{"compound": "Zn3Cu3Rh2", "space_group": "Pmmm, No. 47", "method": "r2SCAN", "plasma frequency [eV]": 5.3, "RMS Fermi speed [×10⁶ m/s]": 0.72, "N_↑(E_F) + N_↓(E_F) [per eV per atom]": 0.26, "λ_e-ph": 0.17, "transport electron-phonon coupling constant": 0.19, "phonon energy at 50% of the integrated transport EPC strength λ_tr [meV]": 15}
{"compound": "CaIn2O4", "space_group": "Pnma", "method": "r2SCAN", "average on-site IFC (Ca) [N/m]": 113, "average on-site IFC (In) [N/m]": 273, "average on-site IFC (O) [N/m]": 167}
{"compound": "ZrPtSn", "space_group": "F-43m", "system": "at 600 K", "method": "r2SCAN", "size of cubic forces relative to harmonic forces in per cent for classical thermal motion": 19, "Γ_4ph as a percentage of Γ_total for heat-carrying phonons": 10, "coherence contribution to lattice thermal conductivity in percent": 1}
{"compound": "AuLaBaTeSe2", "space_group": "Cmcm, No. 63", "method": "HSE06 with spin–orbit coupling", "undoped electrical conductivity over relaxation time at 900 K [×10¹⁸ per Ω m s]": 0.00025}
{"compound": "Remeika phase Sn13Ru4La3", "method": "r2SCAN", "pressure coefficient of the highest-frequency mode [cm-1/GPa]": 3.8, "−d ln ω_max/d ln V": 1.59, "lowest mode Grüneisen parameter γ_i, excluding modes below 50 cm-1": 0.4, "incompressibility [GPa]": 92}
{"compound": "TlTmSe2", "space_group": "R-3m", "system": "electrons", "method": "r2SCAN with spin–orbit coupling", "(PF/τ)_max (300 K) [×10¹⁰ W/(m K² s)]": 16, "(PF/τ)_max (600 K) [×10¹⁰ W/(m K² s)]": 41, "(PF/τ)_max (900 K) [×10¹⁰ W/(m K² s)]": 73}
{"compound": "ThCr2Si2-type Co2LaSi2", "method": "r2SCAN", "remark": "without LO-TO splitting", "highest phonon wavenumber at q = 0 (without LO–TO splitting) [cm^-1]": 380}
{"compound": "scandium monogermanide (ScGe)", "space_group": "Cmcm, No. 63", "method": "r2SCAN", "average vibrational frequency of the scandium atoms [cm^-1]": 209, "average vibrational frequency of the germanium atoms [cm^-1]": 163}
{"compound": "SnMgYb", "space_group": "P-62m, No. 189", "system": "electron carriers", "method": "r2SCAN with spin–orbit coupling", "remark": "The undoped crystal's own electrons and holes change the coefficient by 10 μV/K or more up to 10²⁰ per cm³ at 300 K, up to 10²¹ at 600 K and up to 10²¹ at 900 K, and the second set's often at heavier doping and lower temperature too. Those values hang on the overlap, and on giving electrons and holes the same relaxation time. r2SCAN can close a real gap", "Seebeck coefficient (1e+18 cm⁻³ doping, 900 K) [uV/K]": -91, "Seebeck coefficient (1e+19 cm⁻³ doping, 900 K) [uV/K]": -91, "Seebeck coefficient (1e+20 cm⁻³ doping, 900 K) [uV/K]": -90, "Seebeck coefficient (1e+21 cm⁻³ doping, 900 K) [uV/K]": -80}
{"compound": "VNiAg2S4", "space_group": "P-42m, No. 111", "method": "r2SCAN+U and HSE06", "highest polar LO phonon frequency [cm^-1]": 428}
{"compound": "cesium molybdenyl iodate (CsMoO3(IO3))", "space_group": "Pna21, No. 33", "method": "r2SCAN", "high-frequency dielectric constant ε_∞": 3.78, "lattice contribution to the permittivity ε_latt": 8.88, "refractive index": 1.94, "linear birefringence": 0.090, "normal-incidence reflectivity from ε_∞": 0.103, "electronic contribution to the polarizability [Å³ per formula unit]": 17.8}
{"compound": "C12H10Br4Hg2N4", "space_group": "P-1, No. 2", "system": "electron carriers", "method": "r2SCAN with spin–orbit coupling", "(PF/τ)_max (300 K) [×10¹⁰ W/(m K² s)]": 6.3, "(PF/τ)_max (600 K) [×10¹⁰ W/(m K² s)]": 6.7, "(PF/τ)_max (900 K) [×10¹⁰ W/(m K² s)]": 5.5}
{"compound": "BaNiO3-type barium titanium selenide", "method": "HSE06 with spin–orbit coupling", "intrinsic Seebeck coefficient at 300 K with DOS scattering [uV/K]": -4, "intrinsic Seebeck coefficient at 600 K with DOS scattering [uV/K]": -24, "intrinsic Seebeck coefficient at 900 K with DOS scattering [uV/K]": -46}
{"compound": "chalcopyrite zinc germanium arsenide", "space_group": "I-42d, No. 122", "system": "Ge 3d5/2 core-level photoemission", "method": "HSE06", "BE relative to the VBM [eV]": 29.38}
{"compound": "Ca3Se2S", "space_group": "Immm, No. 71", "method": "r2SCAN+rVV10", "energy above the convex hull [meV atom⁻¹]": 8, "cohesive energy E_c [eV atom⁻¹]": 4.90, "D_calc [g cm⁻³]": 3.46}
{"compound": "alpha-CsCl", "space_group": "Pm-3m", "observed": "electronic permittivity 2.6 (CsCl type, infrared reflectivity oscillator fit), refractive index 1.6418 (at 589 nm)", "method": "HSE06", "high-frequency dielectric constant ε_∞": 2.74, "refractive index": 1.66, "linear birefringence": 0.000, "normal-incidence reflectivity from ε_∞": 0.061, "electronic contribution to the polarizability [Å³ per formula unit]": 5.98}
{"compound": "rock-salt HfC", "space_group": "Fm-3m", "method": "r2SCAN", "phonon cutoff energy [meV]": 88}
{"compound": "Be2BaN2", "space_group": "I4/mcm, No. 140", "system": "at 300 K", "method": "r2SCAN", "phonon frequency below which 50% of the heat is carried for a grain size of 100 nm [cm^-1]": 312, "phonon frequency below which 90% of the heat is carried for a grain size of 100 nm [cm^-1]": 542}
{"compound": "CuLaBaS3", "space_group": "Pnma, No. 62", "method": "r2SCAN+rVV10", "specific heat at constant volume at 298 K [J g⁻¹ K⁻¹]": 0.323}
{"compound": "cubic Y2O3", "space_group": "Ia-3", "system": "at 600 K", "method": "r2SCAN", "median phonon MFP for thermal transport [nm]": 58, "median v_g (heat carriers) [km s⁻¹]": 3.4, "median relaxation time of heat-carrying phonons [ps]": 13}
{"compound": "cadmium hexacyanoruthenate(II) (Cd2Ru(CN)6)", "space_group": "P-31m, No. 162", "system": "at 300 K", "method": "r2SCAN", "phonon frequency below which 50% of the heat is carried for a grain size of 100 nm [cm^-1]": 48, "phonon frequency below which 90% of the heat is carried for a grain size of 100 nm [cm^-1]": 152}
{"compound": "AlInCu2Se2S2", "space_group": "C2, No. 5", "method": "r2SCAN", "remark": "signs depend on the cell's orientation", "bare electronic contribution to r32 [pm/V]": -1.06, "bare electronic contribution to r43 [pm/V]": -1.08, "bare electronic contribution to r41 [pm/V]": -1.48, "bare electronic contribution to r63 [pm/V]": -1.47, "bare electronic contribution to r52 [pm/V]": -1.46, "bare electronic contribution to r61 [pm/V]": -0.24}
{"compound": "cubic NiGdSb", "method": "r2SCAN and HSE06", "largest longitudinal component of the piezoelectric stress tensor in any direction [C m⁻²]": 0.43, "largest longitudinal piezoelectric charge coefficient [pC/N]": 4.7, "highest piezoelectric d constant for shear deformation [pC/N]": 8.1, "abs(d_h) [pC/N]": 0.0, "maximum g_33 over all directions [mV m/N]": 27.8, "largest electromechanical coupling k_t² [%]": 0.7}
{"compound": "VTaO4", "space_group": "I41md, No. 109", "system": "at 600 K", "method": "r2SCAN+U", "size of cubic forces relative to harmonic forces in per cent for classical thermal motion": 21, "Γ_4ph as a percentage of Γ_total for heat-carrying phonons": 11, "coherence contribution to lattice thermal conductivity in percent": 14}
{"compound": "kesterite Cu2ZnGeS4", "space_group": "I-4", "method": "r2SCAN", "axial thermal expansivity (1/a)(da/dT) at 300 K [×10⁻⁶ K⁻¹]": 11.3, "thermal expansion coefficient along the b axis at 300 K [×10⁻⁶ K⁻¹]": 11.3, "linear thermal expansion coefficient along the c axis at 300 K [×10⁻⁶ K⁻¹]": 7.5}
{"compound": "SrP3", "space_group": "C2/m, No. 12", "system": "hole transport", "method": "r2SCAN with spin–orbit coupling", "remark": "The undoped crystal's own electrons and holes change the coefficient by 10 μV/K or more up to 10¹⁸ per cm³ at 600 K and up to 10¹⁹ at 900 K, and the second set's often at heavier doping and lower temperature too. Those values, of which some even have their sign reversed, hang on the gap, and on giving electrons and holes the same relaxation time. r2SCAN usually makes a gap too narrow. HSE06 gives these bands a gap of 0.96 eV", "Seebeck coefficient (1e+18 cm⁻³ doping, 600 K) [uV/K]": 475, "Seebeck coefficient (1e+19 cm⁻³ doping, 600 K) [uV/K]": 438, "Seebeck coefficient (1e+20 cm⁻³ doping, 600 K) [uV/K]": 243, "Seebeck coefficient (1e+21 cm⁻³ doping, 600 K) [uV/K]": 57}
{"compound": "ZnCu2Sr2O2S2", "space_group": "I4/mmm, No. 139", "method": "r2SCAN", "average vibrational frequency of the strontium atoms [cm^-1]": 135, "average vibrational frequency of the copper atoms [cm^-1]": 84, "average vibrational frequency of the zinc atoms [cm^-1]": 184, "average vibrational frequency of the oxygen atoms [cm^-1]": 360, "average vibrational frequency of the sulfur atoms [cm^-1]": 217}
{"compound": "Hf2TiNi2Rh2As4", "space_group": "Pm", "method": "r2SCAN", "average vibrational frequency of the hafnium atoms [cm^-1]": 113, "average vibrational frequency of the titanium atoms [cm^-1]": 218, "average vibrational frequency of the nickel atoms [cm^-1]": 182, "average vibrational frequency of the rhodium atoms [cm^-1]": 141, "average vibrational frequency of the arsenic atoms [cm^-1]": 191}
{"compound": "Sn2ZnGd", "space_group": "P4/nmm, No. 129", "method": "r2SCAN", "vib. free energy (50 K) [meV atom⁻¹]": 18, "vib. free energy (100 K) [meV atom⁻¹]": 11, "vib. free energy (200 K) [meV atom⁻¹]": -19, "vib. free energy (298 K) [meV atom⁻¹]": -60, "vib. free energy (600 K) [meV atom⁻¹]": -230, "vib. free energy (1000 K) [meV atom⁻¹]": -516}
{"compound": "Cu2SiO3", "space_group": "Cmc21", "system": "electrons", "method": "r2SCAN with spin–orbit coupling", "Seebeck coefficient (1e+18 cm⁻³ doping, 600 K) [uV/K]": -557, "Seebeck coefficient (1e+19 cm⁻³ doping, 600 K) [uV/K]": -360, "Seebeck coefficient (1e+20 cm⁻³ doping, 600 K) [uV/K]": -175, "Seebeck coefficient (1e+21 cm⁻³ doping, 600 K) [uV/K]": -52}
{"compound": "Fe2(HPO3)3", "space_group": "P63/m", "method": "r2SCAN+U", "average on-site IFC (Fe) [N/m]": 272, "average on-site IFC (H) [N/m]": 159, "average on-site IFC (P) [N/m]": 954, "average on-site IFC (O) [N/m]": 347}
{"compound": "Ga5CoTi", "space_group": "P4/mmm, No. 123", "method": "r2SCAN", "plasma frequency [eV]": 4.8, "RMS Fermi speed [×10⁶ m/s]": 0.60, "N_↑(E_F) + N_↓(E_F) [per eV per atom]": 0.36, "λ_e-ph": 0.41, "transport electron-phonon coupling constant": 0.41, "phonon energy at 50% of the integrated transport EPC strength λ_tr [meV]": 17}